Calculated properties

Compound; Symmetry; Theory; Equilibrium volume V_0 from ML force field relaxation only (no DFT relaxation) [Å^3/atom]; MLIP formation energy (MLIP-relaxed structure, no DFT relaxation) [eV atom⁻¹]; MLP-predicted formation energy with respect to competing phases for a structure relaxed by the MLP only, without DFT [meV atom⁻¹]
LiMo2N3; R-3m, no. 166; a learned potential, on a structure that the potential relaxed and DFT didn't; 9.41; -0.578; -38